Simulation summary

Q: What does r2SCAN meta-GGA give for tetragonal Ga4Rh5Zr in P4/mmm?
A: The elastic constant (C11) is 309 GPa, the elastic constant (C12) is 145 GPa, the elastic constant (C13) is 151 GPa, the elastic constant (C33) is 330 GPa, the elastic constant (C44) is 81.0 GPa and the elastic constant (C66) is 77.5 GPa.

Task: estimate the r²SCAN+rVV10 result for triclinic C20H14CuN10O14S4 in P-1.
Answer: elastic constant (C11) 20.8 GPa, elastic constant (C12) 6.8 GPa, elastic constant (C13) 14.5 GPa, elastic constant (C22) 30.0 GPa, elastic constant (C23) 8.0 GPa and elastic constant (C33) 21.0 GPa

Task: estimate the r2SCAN meta-GGA result for tetragonal ordered YAu2Ga0.5Al1.5 in P-4m2.
Answer: elastic constant (C11) 161 GPa, elastic constant (C12) 72.6 GPa, elastic constant (C13) 96.1 GPa, elastic constant (C33) 161 GPa, elastic constant (C44) 43.1 GPa and elastic constant (C66) 31.2 GPa

Q: What does r2SCAN meta-GGA give for tetragonal Ga3Ni4MgY2 in P-4m2?
A: The elastic constant (C11) is 130 GPa, the elastic constant (C12) is 81.1 GPa, the elastic constant (C13) is 103 GPa, the elastic constant (C33) is 136 GPa, the elastic constant (C44) is 43.5 GPa and the elastic constant (C66) is 49.5 GPa.

Q: What does r2SCAN meta-GGA give for triclinic Rb4H4Te2O10·10H2O in P-1?
A: The elastic constant (C11) is 44.5 GPa, the elastic constant (C12) is 18.3 GPa, the elastic constant (C13) is 27.9 GPa, the elastic constant (C22) is 40.2 GPa, the elastic constant (C23) is 20.8 GPa and the elastic constant (C33) is 44.2 GPa.

Q: What does r²SCAN+U give for monoclinic AgV2O10P2 in P2_1/c?
A: The elastic constant (C11) is 172 GPa, the elastic constant (C12) is 51.3 GPa, the elastic constant (C13) is 57.1 GPa, the elastic constant (C22) is 104 GPa, the elastic constant (C23) is 59.9 GPa and the elastic constant (C33) is 149 GPa.

Task: estimate the r2SCAN meta-GGA result for LiGeSe2 in P-1.
Answer: elastic constant (C24) -0.8 GPa, elastic constant (C25) -4.9 GPa, elastic constant (C26) -0.2 GPa, elastic constant (C34) -14.9 GPa, elastic constant (C35) 1.5 GPa and elastic constant (C36) -0.2 GPa

Q: What does r2SCAN meta-GGA give for triclinic Co2Ba2Ge2C in P-1?
A: The elastic constant (C24) is 5.4 GPa, the elastic constant (C25) is 1.6 GPa, the elastic constant (C26) is -6.5 GPa, the elastic constant (C34) is 5.4 GPa, the elastic constant (C35) is -1.2 GPa and the elastic constant (C36) is 3.9 GPa.

Q: What does r²SCAN+rVV10 give for monoclinic HgRbSbSe3 in P2_1/c?
A: The elastic constant (C46) is -3.0 GPa.

Task: estimate the r2SCAN meta-GGA result for orthorhombic La3Ge5 in Fdd2.
Answer: elastic constant (C44) 41.3 GPa, elastic constant (C55) 39.7 GPa and elastic constant (C66) 30.7 GPa

Task: estimate the r2SCAN meta-GGA result for monoclinic PdNiHf2 in C2/m.
Answer: elastic constant (C44) 48.6 GPa, elastic constant (C55) 53.0 GPa, elastic constant (C66) 41.0 GPa, elastic constant (C15) -4.1 GPa, elastic constant (C25) -7.9 GPa and elastic constant (C35) 10.1 GPa

Task: estimate the r2SCAN meta-GGA result for orthorhombic Cu3LuBa2O7 in Pmmm.
Answer: elastic constant (C11) 245 GPa, elastic constant (C12) 132 GPa, elastic constant (C13) 68.5 GPa, elastic constant (C22) 276 GPa, elastic constant (C23) 65.5 GPa and elastic constant (C33) 158 GPa